Relaxed structures from a DFT study of interstitial B inside the layer in free-standing monolayer InSe

They can include metastable forms and reference structures, such as a clean host or a free molecule. Learned potentials proposed many of the starting structures, and made any amorphous part.

A slab (BIn72Se72, charge +2, net moment 1 μB), relaxed in r2SCAN+rVV10:
145
Lattice="24.0428 0 0 -12.0214 20.8217 0 0 0 21" pbc="T T F"
Se 4.084 2.304 7.746
Se 19.962 2.282 7.744
Se 8.052 2.308 7.813
Se 12.022 2.309 7.821
Se 15.992 2.303 7.81
Se -2.003 5.846 7.767
Se 10.026 5.787 7.821
Se 14.025 5.785 7.821
Se 2.026 5.865 7.751
Se -4.013 9.284 7.812
Se 4.019 9.293 7.811
Se 8.019 9.26 7.821
Se 12.025 9.255 7.823
Se 16.03 9.256 7.822
Se -6.006 12.726 7.824
Se -2.003 12.731 7.825
Se 1.997 12.731 7.824
Se 6.003 12.725 7.82
Se 10.017 12.721 7.823
Se 14.029 12.721 7.824
Se -7.993 16.174 7.811
Se -4.006 16.196 7.827
Se -0.006 16.194 7.824
Se 3.994 16.191 7.824
Se 7.981 16.162 7.81
Se 12.02 16.191 7.844
Se -9.965 19.634 7.813
Se 9.931 19.602 7.779
Se -6.015 19.669 7.849
Se -2.004 19.659 7.823
Se 1.991 19.657 7.821
Se 5.997 19.659 7.843
Se 6.016 5.791 7.859
Se 18.039 5.782 7.86
Se 0 9.253 7.855
Se 0.039 2.344 8.682
In 4.039 0.034 9.11
In 8.039 0.002 9.107
In 12.016 -0.001 9.105
In 19.998 0.009 9.107
In 6.089 3.465 9.1
In 10.042 3.482 9.105
In 14.002 3.48 9.104
In 17.955 3.454 9.096
In 2.403 3.708 9.124
In 21.635 3.68 9.119
In 0.016 6.946 9.107
In 12.025 6.947 9.103
In -4.024 7.008 9.101
In 4.036 7.016 9.101
In 8.045 6.959 9.107
In 16.007 6.955 9.106
In -2.013 10.434 9.109
In 2.016 10.434 9.108
In 6.03 10.425 9.106
In 10.026 10.406 9.104
In 14.024 10.406 9.104
In 18.018 10.423 9.106
In 8.006 13.85 9.105
In 12.022 13.849 9.106
In -4.005 13.884 9.107
In -0.003 13.888 9.108
In 4.001 13.88 9.105
In 16.035 13.859 9.106
In -6 17.336 9.109
In -2.001 17.349 9.108
In 1.991 17.347 9.106
In 5.988 17.329 9.106
In 9.966 17.261 9.1
In 14.066 17.276 9.104
In 11.978 20.397 9.085
In 3.972 20.816 9.105
B -0.488 1.736 10.493
In 4.042 0.035 11.892
In 8.04 0.002 11.893
In 12.017 -0.001 11.893
In 19.998 0.009 11.887
In 6.089 3.465 11.901
In 10.042 3.482 11.892
In 14.002 3.48 11.891
In 17.954 3.455 11.899
In 2.404 3.708 11.874
In 21.633 3.684 11.887
In 0.016 6.946 11.896
In 12.025 6.947 11.892
In -4.024 7.009 11.901
In 4.035 7.016 11.901
In 8.045 6.959 11.892
In 16.007 6.955 11.891
In -2.013 10.433 11.894
In 2.016 10.434 11.894
In 6.03 10.425 11.893
In 10.026 10.407 11.893
In 14.024 10.406 11.893
In 18.018 10.423 11.894
In 8.006 13.85 11.892
In 12.022 13.849 11.893
In -4.005 13.883 11.895
In -0.002 13.888 11.894
In 4.002 13.88 11.893
In 16.035 13.859 11.894
In -5.999 17.336 11.894
In -2 17.349 11.893
In 1.991 17.347 11.892
In 5.989 17.329 11.891
In 9.967 17.261 11.896
In 14.067 17.275 11.897
In 11.985 20.4 11.933
In 3.972 20.816 11.891
Se 0.035 2.341 12.307
Se 6.017 5.791 13.142
Se 18.037 5.781 13.139
Se 0.001 9.253 13.148
Se 8.053 2.309 13.187
Se 12.022 2.31 13.176
Se 15.991 2.303 13.185
Se -2.003 5.849 13.238
Se 10.026 5.787 13.176
Se 14.025 5.784 13.175
Se -4.014 9.285 13.189
Se 4.02 9.293 13.19
Se 8.02 9.26 13.177
Se 12.025 9.255 13.173
Se 16.029 9.256 13.176
Se -6.006 12.726 13.177
Se -2.003 12.731 13.178
Se 1.998 12.731 13.177
Se 6.004 12.726 13.178
Se 10.017 12.721 13.174
Se 14.028 12.72 13.175
Se -7.992 16.172 13.191
Se -4.005 16.196 13.176
Se -0.005 16.194 13.176
Se 3.995 16.192 13.174
Se 7.982 16.162 13.187
Se 12.019 16.192 13.155
Se -9.957 19.63 13.195
Se 9.928 19.602 13.22
Se -6.012 19.669 13.154
Se -2.002 19.66 13.177
Se 1.992 19.658 13.175
Se 5.998 19.66 13.152
Se 4.084 2.305 13.256
Se 19.959 2.281 13.254
Se 2.026 5.862 13.252

A slab (BIn72Se72, charge +2, net moment 1 μB), relaxed in r2SCAN+rVV10:
145
Lattice="24.0428 0 0 -12.0214 20.8217 0 0 0 21" pbc="T T F"
Se -7.917 16.088 7.642
Se 7.921 16.09 7.645
Se 12.022 16.082 7.616
Se 9.99 12.654 7.735
Se 14.055 12.655 7.736
Se -9.969 19.559 7.744
Se 9.975 19.564 7.744
Se 7.995 2.318 7.846
Se 12.021 2.313 7.841
Se 16.047 2.318 7.843
Se 10.006 5.763 7.833
Se 14.038 5.763 7.831
Se 7.991 9.214 7.804
Se 12.022 9.206 7.787
Se 16.053 9.215 7.802
Se -3.981 9.256 7.842
Se 3.982 9.254 7.843
Se -5.968 12.683 7.773
Se -1.988 12.727 7.822
Se 1.991 12.727 7.822
Se 5.972 12.684 7.774
Se -3.985 16.199 7.784
Se 0.002 16.208 7.806
Se 3.987 16.198 7.782
Se -6.017 19.678 7.782
Se -2.006 19.683 7.828
Se 2.009 19.683 7.827
Se 6.02 19.677 7.778
Se 3.949 2.379 7.855
Se 20.093 2.379 7.852
Se -1.965 5.799 7.936
Se 1.966 5.794 7.947
Se 5.98 5.778 7.883
Se 18.066 5.78 7.884
Se 0.001 9.245 7.917
Se -0.007 2.127 8.717
In 9.953 17.135 8.87
In 14.094 17.128 8.871
In 4.013 0.017 9.018
In 20.031 0.018 9.015
In 7.992 13.815 9.015
In 12.022 13.785 8.967
In 16.056 13.816 9.014
In -6.013 17.327 9.016
In 6.015 17.328 9.015
In 12.023 0.003 9.119
In 6.025 3.469 9.146
In 10.02 3.464 9.122
In 14.023 3.464 9.121
In 18.018 3.468 9.143
In 8.021 6.93 9.12
In 12.023 6.913 9.099
In 16.023 6.931 9.119
In -2.01 10.447 9.143
In 2.013 10.447 9.144
In 6.014 10.399 9.09
In 10.015 10.358 9.054
In 14.03 10.359 9.053
In 18.031 10.399 9.089
In -4.002 13.885 9.071
In 0.002 13.905 9.101
In 4.005 13.886 9.071
In -1.997 17.359 9.086
In 2.001 17.359 9.086
In -4.011 20.818 9.103
In 4.015 20.819 9.101
In -4.014 6.991 9.16
In 4.019 6.989 9.162
In 12.025 20 9.225
In -0.002 6.987 9.256
In 2.21 3.625 9.354
In 21.826 3.635 9.35
In 0.015 1.448 11.246
In 10.03 17.135 11.65
B 12.031 19.991 11.594
In 14.021 17.122 11.652
In 3.929 0.063 11.788
In 20.115 0.065 11.784
In 10.02 10.369 11.84
In 14.025 10.369 11.84
In 12.022 13.775 11.757
In 8.028 13.87 11.807
In 16.022 13.868 11.807
In -6.049 17.352 11.803
In 6.051 17.353 11.802
In 7.968 0.002 11.893
In 12.023 0.004 11.907
In 16.08 0.003 11.891
In 6.019 3.465 11.944
In 10.02 3.462 11.91
In 14.024 3.462 11.909
In 18.024 3.465 11.94
In 8.028 6.936 11.907
In 12.023 6.919 11.888
In 16.016 6.937 11.904
In -2.026 10.499 11.928
In 2.028 10.498 11.929
In 6.049 10.46 11.876
In 17.996 10.459 11.874
In -4.023 13.923 11.858
In 0.002 13.937 11.887
In 4.025 13.924 11.858
In -2.009 17.375 11.87
In 2.014 17.375 11.87
In -4.062 7.082 11.95
In -0.003 7.064 12.045
In 4.067 7.081 11.951
In 2.208 3.793 12.159
In 21.83 3.799 12.153
Se -10.366 19.615 12.694
Se 10.377 19.628 12.69
Se 12.021 16.117 13.01
Se 12.023 9.246 13.138
Se 10.021 12.704 13.082
Se 14.025 12.706 13.08
Se -6.036 12.777 13.134
Se 6.041 12.78 13.133
Se -8.051 16.199 13.091
Se -4.053 16.247 13.118
Se 4.057 16.248 13.119
Se 8.059 16.204 13.086
Se -6.158 19.671 13.086
Se 6.163 19.671 13.087
Se 8.01 2.298 13.195
Se 12.023 2.31 13.189
Se 16.035 2.299 13.193
Se 6.008 5.789 13.195
Se 10.021 5.774 13.183
Se 14.025 5.774 13.182
Se 18.036 5.791 13.189
Se 8.021 9.259 13.159
Se 16.024 9.26 13.158
Se -4.05 9.376 13.213
Se 0.001 9.398 13.233
Se 4.052 9.376 13.214
Se -2.019 12.817 13.174
Se 2.023 12.817 13.175
Se 0.002 16.248 13.159
Se -2.039 19.679 13.16
Se 2.044 19.679 13.159
Se 4.014 2.261 13.271
Se 20.028 2.262 13.267
Se -0.006 2.774 13.365
Se -2.071 6.056 13.384
Se 2.071 6.056 13.377

A slab (BIn72Se72, net moment 1 μB), relaxed in r2SCAN+rVV10:
145
Lattice="24.0428 0 0 -12.0214 20.8217 0 0 0 21" pbc="T T F"
Se -9.757 19.82 7.236
Se 11.94 16.175 7.729
Se 9.96 19.606 7.736
Se 8.049 2.335 7.814
Se 12.037 2.317 7.835
Se 16.033 2.31 7.83
Se 20.027 2.291 7.806
Se -1.99 5.741 7.827
Se 1.993 5.759 7.809
Se 6.019 5.798 7.834
Se 10.027 5.798 7.835
Se 14.033 5.79 7.833
Se 18.038 5.776 7.841
Se -4.02 9.248 7.843
Se -0.016 9.233 7.839
Se 3.991 9.236 7.839
Se 8.012 9.266 7.829
Se 12.019 9.261 7.829
Se 16.024 9.265 7.84
Se -2.03 12.723 7.839
Se 1.98 12.712 7.834
Se 5.987 12.708 7.83
Se 14 12.73 7.808
Se -6.043 12.759 7.827
Se -4.035 16.2 7.81
Se -0.025 16.192 7.839
Se 3.98 16.184 7.83
Se 7.977 16.175 7.825
Se -1.989 19.667 7.834
Se 2.011 19.659 7.829
Se 4.061 2.324 7.858
Se 10.017 12.74 7.856
Se -5.977 19.708 7.86
Se 6.022 19.658 7.855
Se 0.023 2.162 8.046
Se -8.134 16.291 8.04
In 13.808 17.709 8.788
In 12.222 20.455 8.794
In 8.054 0.037 9.112
In 12.037 0 9.108
In 22.002 3.433 9.119
In 2.061 3.47 9.121
In 6.061 3.488 9.113
In 10.039 3.484 9.109
In 14.037 3.475 9.109
In 18.038 3.455 9.106
In -3.99 6.922 9.107
In 0.002 6.913 9.107
In 3.992 6.917 9.106
In 16.036 6.946 9.109
In 8.021 6.956 9.108
In 12.031 6.951 9.109
In -6.02 10.436 9.106
In -2.014 10.406 9.11
In 1.988 10.399 9.109
In 5.997 10.399 9.108
In 10.015 10.417 9.109
In 14.014 10.425 9.106
In -4.031 13.898 9.107
In -0.02 13.875 9.109
In 3.987 13.871 9.107
In 7.984 13.876 9.108
In 12.03 13.919 9.103
In 15.977 13.871 9.119
In 1.985 17.347 9.108
In 5.99 17.33 9.108
In 10 17.34 9.104
In -5.985 17.402 9.121
In -2.032 17.352 9.106
In -8.079 20.786 9.067
In 4.01 20.818 9.109
In 8.048 20.813 9.104
B 12.779 18.94 10.5
In 8.053 0.037 11.89
In 12.037 0 11.894
In 22.002 3.433 11.881
In 2.061 3.47 11.881
In 6.061 3.488 11.89
In 10.039 3.484 11.894
In 14.037 3.475 11.893
In 18.038 3.455 11.895
In -3.99 6.922 11.896
In 0.002 6.913 11.895
In 3.992 6.917 11.897
In 16.036 6.946 11.893
In 8.021 6.956 11.894
In 12.031 6.951 11.893
In -6.02 10.436 11.896
In -2.014 10.406 11.893
In 1.988 10.399 11.893
In 5.997 10.399 11.893
In 10.015 10.417 11.891
In 14.014 10.425 11.894
In -4.031 13.898 11.895
In -0.02 13.875 11.893
In 3.987 13.871 11.894
In 7.984 13.876 11.89
In 12.03 13.919 11.895
In 15.977 13.871 11.881
In 1.986 17.347 11.893
In 5.99 17.33 11.89
In 10.001 17.34 11.894
In -5.985 17.402 11.881
In -2.032 17.352 11.896
In -8.079 20.786 11.935
In 4.01 20.818 11.891
In 8.048 20.813 11.895
In 13.807 17.709 12.212
In 12.222 20.455 12.205
Se 0.022 2.162 12.955
Se -8.135 16.291 12.96
Se 4.06 2.323 13.143
Se 10.017 12.741 13.143
Se -5.977 19.708 13.142
Se 6.023 19.658 13.144
Se 8.049 2.335 13.189
Se 12.037 2.317 13.168
Se 16.033 2.309 13.171
Se 20.027 2.29 13.194
Se -1.991 5.74 13.175
Se 1.993 5.759 13.194
Se 6.019 5.798 13.168
Se 10.027 5.798 13.168
Se 14.033 5.79 13.169
Se 18.038 5.775 13.161
Se -4.021 9.248 13.159
Se -0.016 9.233 13.164
Se 3.991 9.236 13.163
Se 8.012 9.266 13.173
Se 12.019 9.262 13.172
Se 16.023 9.265 13.162
Se -2.03 12.723 13.164
Se 1.981 12.713 13.168
Se 5.987 12.709 13.17
Se 14 12.73 13.192
Se -6.043 12.759 13.174
Se -4.036 16.2 13.192
Se -0.025 16.192 13.163
Se 3.981 16.184 13.17
Se 7.977 16.175 13.173
Se -1.988 19.667 13.169
Se 2.012 19.659 13.172
Se 11.939 16.175 13.27
Se 9.96 19.606 13.263
Se -9.757 19.819 13.764

A slab (BIn72Se72, net moment 1 μB), relaxed in r2SCAN+rVV10:
145
Lattice="24.0428 0 0 -12.0214 20.8217 0 0 0 21" pbc="T T F"
Se -9.815 19.555 7.369
Se -7.917 16.103 7.595
Se -5.879 19.636 7.595
Se 3.964 2.378 7.744
Se -5.97 12.677 7.725
Se 14.021 12.719 7.74
Se -3.936 16.159 7.709
Se 11.948 16.193 7.719
Se -1.939 19.662 7.733
Se -0.008 2.263 7.826
Se 8.014 2.325 7.753
Se 12.036 2.321 7.775
Se 16.051 2.321 7.818
Se 6.007 5.794 7.775
Se 10.015 5.792 7.774
Se 14.028 5.785 7.789
Se 18.04 5.767 7.814
Se -3.979 9.219 7.79
Se 0.016 9.223 7.81
Se 4.009 9.242 7.802
Se 16.034 9.242 7.772
Se 8.011 9.256 7.791
Se 12.015 9.253 7.77
Se -1.962 12.691 7.769
Se 2.032 12.713 7.797
Se 6.024 12.731 7.799
Se 10.008 12.723 7.77
Se 0.053 16.184 7.769
Se 4.047 16.205 7.812
Se 2.055 19.667 7.792
Se 10.081 19.705 7.845
Se -1.984 5.717 7.903
Se 1.991 5.739 7.881
Se 8.048 16.231 7.869
Se 6.086 19.689 7.891
Se 20.072 2.303 7.962
In -9.947 17.315 8.761
In -7.945 20.777 8.779
In -5.974 17.339 8.903
In -11.695 20.66 8.889
In 12.056 0.003 9.041
In 5.998 3.47 9.029
In 10.018 3.474 9.038
In -5.992 10.389 9.037
In 14.025 10.412 9.031
In -7.977 13.854 8.972
In -3.981 13.857 9.006
In 12.022 13.891 9.015
In -1.966 17.348 9.009
In -3.967 20.807 8.981
In 16.056 0.012 9.095
In 14.028 3.475 9.069
In 18.024 3.481 9.134
In 0.009 6.935 9.134
In 4.012 6.929 9.085
In 8.009 6.938 9.058
In 12.017 6.945 9.053
In 16.029 6.94 9.067
In 20.038 6.922 9.095
In -1.985 10.391 9.07
In 2.012 10.401 9.079
In 6.01 10.412 9.07
In 10.018 10.416 9.054
In 0.023 13.873 9.052
In 4.024 13.884 9.078
In 8.029 13.885 9.078
In 2.032 17.354 9.071
In 6.026 17.359 9.128
In 10.06 17.416 9.129
In -1.93 3.411 9.215
In 1.954 3.4 9.151
In 8.105 20.802 9.204
B -11.213 20.582 11.029
In 14.073 17.21 11.537
In 4.173 0.028 11.555
In -5.994 17.351 11.695
In 12.006 0.007 11.824
In 5.978 3.474 11.815
In 9.999 3.475 11.822
In 8.001 6.938 11.844
In 12.005 6.952 11.838
In -6.023 10.434 11.82
In 10.016 10.424 11.84
In 14.013 10.428 11.816
In -7.998 13.88 11.759
In -4 13.878 11.79
In 0.006 13.883 11.836
In 12.009 13.907 11.802
In -1.994 17.354 11.793
In -3.993 20.813 11.768
In 15.962 0.021 11.874
In 1.879 3.363 11.949
In 13.999 3.485 11.855
In 17.981 3.506 11.912
In 4.001 6.932 11.867
In 0.005 6.966 11.915
In 16.006 6.96 11.853
In 19.981 7.004 11.872
In -2 10.417 11.857
In 2.007 10.414 11.865
In 6.006 10.414 11.855
In 4.011 13.883 11.863
In 8.019 13.89 11.859
In 5.996 17.349 11.91
In 2.003 17.354 11.857
In 10.033 17.474 11.931
In -2.031 3.598 12.013
In 7.9 20.801 11.997
Se -10.069 19.703 12.441
In 23.379 0.421 12.501
Se 3.997 2.208 13.039
Se -8.002 16.219 12.984
Se -4.022 16.206 13.029
Se 12.107 16.254 13.029
Se -6.007 19.64 13.008
Se 7.989 2.294 13.064
Se 11.992 2.315 13.11
Se 2.012 5.765 13.14
Se 6.009 5.764 13.127
Se 10.008 5.782 13.111
Se 14.002 5.801 13.125
Se -4.034 9.314 13.136
Se 4.01 9.253 13.138
Se 8.018 9.256 13.117
Se 12.022 9.269 13.109
Se 16.015 9.287 13.104
Se -2.01 12.744 13.104
Se 2.002 12.732 13.13
Se 6.018 12.727 13.136
Se 10.039 12.742 13.117
Se -6.015 12.753 13.076
Se 14.033 12.76 13.057
Se -0.015 16.199 13.106
Se 8.032 16.198 13.141
Se -2.019 19.661 13.079
Se 1.952 19.666 13.138
Se 15.98 2.328 13.167
Se 19.985 2.349 13.198
Se 17.997 5.827 13.168
Se -2.066 5.924 13.205
Se 0.002 9.29 13.165
Se 3.986 16.185 13.159
Se 5.881 19.658 13.206
Se -0.108 2.697 13.631
Se 9.679 19.576 13.571

A slab (BIn72Se72, net moment 1 μB), relaxed in r2SCAN+rVV10:
145
Lattice="24.0428 0 0 -12.0214 20.8217 0 0 0 21" pbc="T T F"
Se -7.921 16.082 7.623
Se 7.924 16.093 7.642
Se 12.003 16.086 7.634
Se -5.972 12.68 7.74
Se 9.981 12.65 7.706
Se 14.049 12.652 7.706
Se -10.017 19.56 7.738
Se 10.002 19.564 7.695
Se 7.975 2.318 7.827
Se 12.016 2.313 7.81
Se 16.057 2.316 7.81
Se 20.11 2.37 7.816
Se 9.998 5.758 7.798
Se 14.037 5.757 7.792
Se 18.073 5.771 7.836
Se 7.985 9.212 7.767
Se 12.018 9.201 7.751
Se 16.051 9.209 7.76
Se -3.98 9.251 7.794
Se 3.984 9.267 7.808
Se -1.997 12.744 7.788
Se 1.99 12.745 7.792
Se 5.973 12.694 7.753
Se -4.003 16.211 7.766
Se -0.006 16.221 7.777
Se 3.99 16.211 7.764
Se -6.05 19.682 7.771
Se -2.026 19.693 7.808
Se 2.009 19.69 7.804
Se 6.04 19.682 7.774
Se 3.926 2.369 7.879
Se -1.958 5.805 7.876
Se 1.97 5.836 7.859
Se 5.965 5.772 7.865
Se -0.002 9.266 7.876
Se 0.004 2.128 8.63
In 12.014 13.791 8.944
In 9.934 17.182 8.899
In 14.099 17.156 8.871
In 20.105 0.011 8.999
In 10.008 10.358 9.017
In 14.031 10.357 9.013
In 18.038 10.388 9.043
In 7.996 13.827 9.001
In 16.05 13.819 8.986
In -4.015 13.896 9.041
In 4.005 13.898 9.045
In -6.04 17.346 9.009
In 6.025 17.341 9.007
In 12.013 0.002 9.086
In 5.982 3.453 9.137
In 10.002 3.453 9.087
In 14.034 3.453 9.08
In 18.064 3.451 9.101
In 8.003 6.922 9.082
In 12.019 6.905 9.056
In 16.039 6.916 9.069
In -3.986 6.966 9.11
In 3.983 6.983 9.126
In -2.018 10.45 9.096
In 6.009 10.402 9.055
In 2.009 10.452 9.103
In -0.005 13.915 9.065
In -2.012 17.368 9.059
In 1.998 17.367 9.058
In -8.083 20.817 9.056
In -4.054 20.816 9.086
In 4.035 20.819 9.073
In 0.005 6.976 9.199
In 2.106 3.633 9.313
In 21.952 3.579 9.281
In 11.991 19.73 9.383
In 0.649 1.294 11.213
B 12.051 19.952 11.627
In 12.006 13.773 11.725
In 14.04 17.113 11.655
In 10.019 17.243 11.694
In 3.722 0.134 11.818
In 20.202 0.07 11.769
In 12.021 6.909 11.841
In 10.013 10.366 11.801
In 14.027 10.364 11.796
In 18.011 10.435 11.825
In 6.044 10.465 11.836
In 16.029 13.85 11.775
In -4.038 13.937 11.826
In 4.025 13.935 11.831
In 8.03 13.885 11.79
In -6.092 17.387 11.799
In -2.027 17.386 11.841
In 2.009 17.383 11.84
In 6.067 17.36 11.795
In 7.904 0.001 11.875
In 12.01 0.004 11.873
In 16.103 0.002 11.86
In 5.994 3.469 11.927
In 10.009 3.452 11.872
In 14.039 3.451 11.865
In 18.071 3.455 11.892
In 8.014 6.937 11.864
In 16.033 6.924 11.852
In -4.024 7.047 11.896
In 4.033 7.086 11.914
In -2.034 10.502 11.879
In 2.021 10.504 11.885
In -0.007 13.946 11.85
In -0.001 7.054 11.997
In -2.095 3.732 12.052
In 2.17 3.841 12.125
Se -10.357 19.452 12.791
Se 10.368 19.653 12.758
Se 14.02 12.688 13.038
Se 12.005 16.081 12.972
Se 6.178 19.685 13.047
Se 12.026 2.315 13.146
Se 16.05 2.307 13.147
Se 10.017 5.774 13.135
Se 14.029 5.771 13.129
Se 18.045 5.791 13.136
Se 12.021 9.234 13.09
Se 16.026 9.248 13.105
Se 8.017 9.26 13.118
Se -6.027 12.742 13.093
Se 10.013 12.683 13.054
Se -2.028 12.824 13.129
Se 2.014 12.827 13.134
Se 6.034 12.777 13.098
Se -8.023 16.131 13.089
Se 8.037 16.18 13.089
Se -4.066 16.259 13.082
Se -0.008 16.257 13.124
Se 4.045 16.255 13.09
Se -6.218 19.706 13.051
Se -2.058 19.69 13.12
Se 2.041 19.689 13.119
Se 8.011 2.306 13.167
Se 20.055 2.289 13.21
Se 6.002 5.819 13.153
Se -4.042 9.356 13.161
Se -0.009 9.413 13.174
Se 4.049 9.397 13.171
Se 4.023 2.349 13.291
Se 0.003 2.777 13.292
Se -2.058 6.03 13.313
Se 2.064 6.126 13.377

A slab (BIn72Se72, charge +1), relaxed in r2SCAN+rVV10:
145
Lattice="24.0428 0 0 -12.0214 20.8217 0 0 0 21" pbc="T T F"
Se -7.912 16.08 7.631
Se 7.92 16.083 7.635
Se 12.023 16.085 7.634
Se 9.991 12.649 7.712
Se 14.055 12.65 7.713
Se -5.968 12.683 7.75
Se -9.997 19.552 7.707
Se 10.008 19.559 7.707
Se 7.983 2.315 7.828
Se 12.022 2.311 7.823
Se 16.059 2.316 7.827
Se 10.004 5.755 7.807
Se 14.04 5.756 7.806
Se 7.99 9.207 7.776
Se 12.023 9.199 7.761
Se 16.055 9.209 7.775
Se -3.979 9.259 7.81
Se 3.982 9.257 7.811
Se -1.989 12.738 7.8
Se 1.995 12.737 7.799
Se 5.974 12.685 7.752
Se -3.988 16.206 7.769
Se 0.003 16.217 7.786
Se 3.994 16.207 7.768
Se -6.043 19.685 7.792
Se -2.013 19.688 7.813
Se 2.019 19.688 7.814
Se 6.05 19.686 7.789
Se 3.924 2.368 7.86
Se 20.117 2.371 7.857
Se -1.961 5.816 7.903
Se 1.961 5.81 7.912
Se 5.97 5.768 7.862
Se 18.074 5.771 7.862
Se 0.002 9.256 7.894
Se -0.009 2.126 8.775
In 14.115 17.148 8.875
In 9.936 17.156 8.875
In 20.106 0 9.022
In 10.014 10.355 9.026
In 14.032 10.355 9.026
In 7.997 13.814 8.999
In 12.022 13.785 8.952
In 16.053 13.813 8.997
In -4.007 13.892 9.049
In 4.011 13.893 9.05
In -6.022 17.331 9.009
In 6.026 17.334 9.01
In -8.078 20.818 9.025
In 12.024 0 9.097
In 5.996 3.453 9.129
In 10.01 3.455 9.098
In 14.034 3.456 9.097
In 18.046 3.455 9.127
In 8.012 6.919 9.09
In 12.022 6.905 9.069
In 16.032 6.921 9.089
In -4.003 6.989 9.132
In 4.006 6.986 9.134
In 6.012 10.396 9.059
In 18.034 10.396 9.058
In -2.013 10.452 9.114
In 2.017 10.451 9.115
In 0.003 13.912 9.076
In -1.999 17.364 9.068
In 2.006 17.364 9.067
In -4.029 20.817 9.09
In 4.037 20.818 9.089
In -0.002 6.989 9.234
In 2.152 3.626 9.33
In 21.884 3.638 9.327
In 12.029 19.737 9.342
In 0.015 1.365 11.336
B 12.035 19.973 11.598
In 12.022 13.775 11.735
In 10.015 17.18 11.666
In 14.043 17.162 11.667
In 3.87 0.038 11.802
In 20.179 0.046 11.798
In 10.02 10.364 11.811
In 14.026 10.365 11.811
In 6.05 10.458 11.842
In 17.997 10.457 11.841
In -4.027 13.927 11.836
In 4.032 13.929 11.836
In 8.031 13.866 11.789
In 16.021 13.861 11.787
In -6.06 17.346 11.797
In 6.067 17.349 11.797
In 7.954 0 11.877
In 12.025 0.001 11.884
In 16.097 0.001 11.876
In 5.993 3.454 11.922
In 10.011 3.453 11.885
In 14.033 3.454 11.884
In 18.048 3.457 11.92
In 8.021 6.927 11.874
In 12.022 6.91 11.857
In 16.022 6.93 11.873
In -4.057 7.092 11.92
In 4.062 7.091 11.92
In -2.028 10.505 11.898
In 2.032 10.505 11.899
In 0.003 13.943 11.862
In -2.011 17.378 11.85
In 2.019 17.379 11.851
In -0.002 7.07 12.028
In -2.196 3.84 12.115
In 2.19 3.833 12.119
Se -10.343 19.562 12.748
Se 10.363 19.584 12.748
Se 12.024 16.1 12.973
Se 12.023 9.235 13.106
Se 8.019 9.252 13.124
Se 16.026 9.254 13.124
Se 10.022 12.689 13.059
Se 14.025 12.691 13.056
Se -6.032 12.765 13.108
Se -2.018 12.823 13.146
Se 2.024 12.823 13.146
Se 6.039 12.768 13.107
Se -8.031 16.161 13.088
Se -4.047 16.247 13.1
Se 4.054 16.248 13.101
Se 8.044 16.17 13.083
Se 0.004 16.252 13.137
Se -6.161 19.669 13.069
Se -2.039 19.682 13.138
Se 2.047 19.683 13.137
Se 6.172 19.673 13.069
Se 3.991 2.275 13.244
Se 8.001 2.3 13.173
Se 12.022 2.31 13.161
Se 16.042 2.302 13.173
Se 20.049 2.28 13.241
Se 6.003 5.792 13.161
Se 10.019 5.77 13.151
Se 14.026 5.771 13.151
Se 18.041 5.795 13.158
Se -4.052 9.389 13.185
Se 0.002 9.419 13.201
Se 4.056 9.388 13.185
Se -0.007 2.9 13.351
Se -2.082 6.099 13.369
Se 2.082 6.097 13.364
